Q: What does HISS give for CdGeN2 (I-4m2, tetragonal)?
A: The lowest optical phonon frequency at Γ (imaginary shown as negative) is 77.55 cm^-1.